Calculated properties

an isolated neutral N–Ir atom pair (lowest state found, referenced to the free atoms) was studied in scalar-relativistic LDA (remark: not checked against measurements; lacks spin-orbit coupling, which matters here), where its interaction energy (0.8 Å apart) equals 131.4 eV, its interaction energy (0.9 Å apart) equals 70.47 eV, its interaction energy (1 Å apart) equals 35.79 eV, its interaction energy (1.1 Å apart) equals 15.61 eV, its interaction energy (1.2 Å apart) equals 3.836 eV and its interaction energy (1.3 Å apart) equals -2.821 eV.

Within PBEsol (partly with r²SCAN force constants) + T-matrix and Boltzmann transport, Ge on C's site in 3C-SiC (space group F-43m) (charge +2, 2 unpaired electrons, no free-carrier scattering) (remark: the same calculation in r2SCAN missed its lab check on dopants that give free carriers; the defect's scattering is probably a little low; leaves out scattering by the defect's spin or reorientation; may not be converged in the phonon mesh; rough, as its electronic state depends on the k-points) is found to have a threshold defect concentration (lowering the lattice thermal conductivity at 300 K by 10%) of 1.5e+18 cm⁻³ and a threshold defect concentration (lowering the lattice thermal conductivity at 300 K by 50%) of 3.8e+19 cm⁻³.

Within B2GP-PLYP-D3(BJ)//ωB97X-D3(BJ), the gas-phase dissociative electron attachment e⁻ + SeEtCl → SeCl + C2H5⁻ (remark: not checked against measurements) is found to have a thermochemical threshold energy at 0 K of 2.89 eV.

the bimolecular oxidative-addition reaction between NiCl₂(g) and SiH₄(g) producing NiH(SiH₃)Cl₂(g) was studied in ωB97X-D3(BJ) (remark: spin-contaminated; a species has a lower, rearranged form; a species is a high-lying singlet, not what would really form), where its Hirshfeld charge on the Ni in the product equals 0.15 e.

A germanium–vacancy defect pair (Ge_Si–V_N) in beta-Si₃N₄ (charge 0, spin 1/2, on the N site with 3 Si at a mean 1.73 Å, about Cs symmetry, nucleus: Si with 3 N at 1.71 to 1.73 Å, 3.25 Å from the atom with the most spin) was studied in r²SCAN on HSE06 geometries, where its net spin on the atom (in its Voronoi cell) equals 0.236 electrons.

monolayer WSSe (Se-W-S from bottom to top) on monolayer WSe₂ with AbA BcB stacking (stacking listed bottom to top, anions in uppercase, layers strained to a common in-plane lattice constant) was studied in r²SCAN+rVV10 (remark: not checked against measurements), where its interlayer spacing between the facing atomic planes equals 3.313 Å, its electrostatic potential step (vacuum above minus below) equals -743.5 mV, its interlayer shear mode of rigid layers equals 13.9 cm-1, its interlayer breathing mode of rigid layers equals 25.1 cm-1 and its electron transfer from the lower layer to the upper equals 1.12 ×10¹² cm⁻².

The reaction O-H* + O-Si(nPr)(OMe)2* → (O)2Si(nPr)(OMe)* + MeOH (later ligand exchange; following O-H* + Si(nPr)(OMe)3 → O-Si(nPr)(OMe)2* + MeOH; the grafted Si is bonded to one O of the surface) on a-SiO₂ with 4.1 OH/nm² (surface supercell of 1.45 nm²) was studied in RPBE//r²SCAN+rVV10 (remark: r2SCAN+rVV10 missed its lab check on barriers; one patch of a glass that a learned potential made; the saddle covers only part of the step), where its activation barrier equals 1.40 eV and its reverse barrier (from the adsorbed products) equals 1.39 eV.

Within rev-vdW-DF2, ScZn₂ (space group P6₃/mmc, No. 194) is found to have a volume of 16.6 Å³/atom.

The reaction HfCp(NMe2)3 → C11H22HfN3* + H* (by C-H scission, on the surface's metal atoms; HfCp(NMe2)3 = (cyclopentadienyl)tris(dimethylamido)hafnium) on W(110) surface covered by half a monolayer of oxygen on triply coordinated sites in a (2×1) pattern (cell footprint 1.13 nm², gas pressure set to 10 Pa) was studied in transition-state theory on rev-vdW-DF2//r²SCAN+rVV10 (remark: this method missed its lab check on sticking probabilities; crowded by its periodic images; with estimated vibrations), where its Arrhenius activation energy of the reaction from the adsorbed state (250 °C) equals 0.89 eV, its log10 of the rate constant of the reaction from the adsorbed state in s⁻¹ (250 °C) equals 4.3, its log10 of the reverse rate constant in s⁻¹ (250 °C) equals 4.1 and its log10 of the reaction probability per collision (250 °C) equals -7.1.

An O atom (bonded to 3 In and 1 Zn; 3.23 Å from the defect) at an O vacancy holding one H (charge -1; as H on metal; the missing O was bonded to 3 In; nearest metals In at 1.5 Å, In at 2.2 Å, Ga at 2.5 Å, In at 2.7 Å and In at 3.5 Å) in a-In–Ga–Zn–O with cation ratio In:Ga:Zn = 3:1:2 was studied in LAK on r²SCAN geometries (remark: such values missed their lab check; a learned potential made the glass; it may ionize in a larger cell; metals trap two of the electrons, and in HSE06 such forms are almost never as stable as charge +1; includes a lasting rearrangement of the glass), where its quadrupole coupling C_Q of ¹⁷O equals 2.42 MHz.

Within r²SCAN on r²SCAN+rVV10 geometries, a surface Ta atom (bonded to 5 N, and to O of the adsorbate; 0.5 Å below the adsorbate-free surface's top heavy atom; one of 2 alike) beside reacted acetylacetone (enol) (split into C5H7O (on Ta) and OH (on Ta)) on bare cubic TaN(100), distorted (coverage 0.65 per nm²) (remark: the thin slab distorts; the surface is metastable, as it has a lower form; other products may be lower) is found to have a Bader charge of Ta (ground state) of 2.06 e, a Bader charge of Ta (with the core hole, counting its charge) of 1.58 e and a range of the initial-state Ta 4f7/2 shifts over the like atoms (highest less lowest) of 0.26 eV.

Within HSE06 on r²SCAN+rVV10 geometries, the polar Pca2₁ phase of HfO₂ with 12.5 cat.% Gd and 12.5 cat.% Nb (stress-free, single Hf₂₄Gd₄Nb₄O₆₄ special quasirandom structure, lowest-barrier path found without constraints for polarization reversal in 32 formula units) (remark: 4f levels left out) is found to have a calculated band gap (at the transition state) of 4.68 eV.

Within ωB97M-V//ωB97X-D3(BJ), gaseous BeBr (name: beryllium monobromide) is found to have a change in the cation's energy on relaxing from the neutral's geometry of -0.11 eV and a change in the anion's energy on relaxing from the neutral's geometry of -0.11 eV.

Within rev-vdW-DF2, Ir_2/m-HfO₂(-111) (clean surface) (lowest total energy among the structures sampled, no cluster-surface reaction) (remark: the same calculation in r2SCAN+rVV10 missed its lab check; rests on an intact structure that is metastable against reacting with the surface) is found to have a binding energy per atom against isolated adatoms (positive if bound) of 1.29 eV, an energy to detach one atom as an isolated adatom of 2.58 eV, an energy per atom relative to the bulk metal of 3.35 eV and a binding energy per atom against free atoms (positive if bound) of 4.36 eV.

Within r²SCAN-D4/SMD//B3LYP-D4, Ge-O bond breaking by H₃PO₄(aq) in GeO₂ modeled as a GeCl₃-OGeH₃ cluster (extra explicit waters: 3, etchant: 1 M, mechanism: associative) (remark: this method missed its lab check) is found to have a Gibbs energy of the reactant complex relative to the separated reactants (25 °C) of 30.6 kJ/mol, a Gibbs energy of the first transition state relative to the separated reactants (Ge-O forms, 25 °C) of 38.8 kJ/mol, a Gibbs energy of the first intermediate relative to the separated reactants (adduct, 25 °C) of 19.9 kJ/mol, a Gibbs energy of the second transition state relative to the separated reactants (2 H transfers, 25 °C) of 34.3 kJ/mol, a Gibbs energy of the second intermediate relative to the separated reactants (adduct, 25 °C) of 41.7 kJ/mol and a Gibbs energy of the third transition state relative to the separated reactants (Ge-O breaks, 25 °C) of 54.6 kJ/mol.

Within r²SCAN+rVV10, tetragonal (P42/nmc) HfO2 with Al on 6.25% of the cation sites and compensating vacancies on 1.56% of the O sites, with the dopants filling adjacent cation planes in turn, normal to the polar phase's b axis (stress-free, Hf30Al2O63 cell) is found to have a mean Bader charge of Al of 2.57 e, a mean Bader charge of Hf of 2.74 e and a mean Bader charge of O of -1.38 e.

Within rev-vdW-DF2, the TiBr₂ adsorbate on the N/Ti-terminated TiN(100) facet (remark: this method missed its lab check) is found to have a formation energy (against Ti(s), HBr(g) and H2(g)) of -3.82 eV.

Within r2SCAN meta-GGA, an O atom (bonded to 1 In, 1 Ga and 1 Zn; to 1 In, 1 Ga and 2 Zn without the defect; 2.49 Å from the defect) at an O vacancy (charge +2; the missing O was bonded to 2 In and 1 Ga; nearest metals In at 2.4 Å, In at 2.5 Å, Ga at 2.9 Å, Ga at 3.0 Å and Zn at 3.1 Å) in amorphous InGaZnO₄ with a low mass density of 5.53 g cm⁻³ (remark: such values missed their lab check; a learned potential made the glass) is found to have a quadrupole coupling C_Q of ¹⁷O of 4.40 MHz and a field-gradient asymmetry η of 0.74.

the SiI₂CH₃/TiSi₂(021) adsorption system (C49 phase, Si outermost layer, axes ordered a < c < b) was studied in rev-vdW-DF2 (remark: this method missed its lab check), where its formation energy (against CH4(g), SiH4(g), HI(g) and H2(g)) equals -2.31 eV.

Within r²SCAN with HSE06 band edges, carbon substituting for aluminum (C_Al) in YAG (Y₃Al₅O₁₂) (space group Ia-3d, No. 230) (24d site, coordinated by 4 O at 1.77 Å on average, elemental reservoirs) (remark: not checked against measurements) is found to have a formation energy with Fermi level in mid gap of 6.46 eV and a most stable charge with Fermi level in mid gap of 1 e.

Within r²SCAN+rVV10//rev-vdW-DF2, H atom transfer from adsorbed SiHBr₃ to the Si-terminated NbSi₂(10-12) surface, leaving SiBr₃* (remark: not checked against measurements) is found to have a reaction energy (each species adsorbed separately) of -1.13 eV.

Within LAK on r²SCAN geometries, an O atom (bonded to 2 Ga and 1 Zn; 2.37 Å from the defect) at interstitial H (charge +1; as a hydroxyl; nearest metals Ga at 2.5 Å, In at 2.7 Å, Ga at 2.8 Å, Zn at 2.8 Å and In at 2.9 Å) in a-In–Ga–Zn–O with cation ratio In:Ga:Zn = 2:2:1 (remark: such values missed their lab check; a learned potential made the glass) is found to have a quadrupole coupling C_Q of ¹⁷O of 4.69 MHz.

One impact of a neutral 5 eV H atom on pristine copper (111) surface (incident along the normal, on a line that passes 0.71 Å from Cu at the top and 1.90 Å from Cu at the top, slab at 0 K) was studied in r²SCAN molecular dynamics (remark: one trajectory, not a mean; leaves out the loss to the electrons, which may be larger), where its greatest depth of the H (below the host's highest atom, negative above it) equals -0.31 Å and its closest approach of the projectile to any Cu atom equals 1.01 Å.

Randomly located silicon vacancy defects (V_Si) in IrSi (space group Pnma, No. 62) (Si-site fraction 12%, overall site fraction 6.0/100, no phonons, direction-averaged) was studied in LDA + Kubo-Greenwood on PBEsol geometries (remark: not checked against measurements; part may come from the host's own distortion; a cell changed shape, which a film might not allow), where its residual resistivity equals 193 μΩ cm and its residual resistivity per defect concentration equals 32 μΩ cm per % of sites.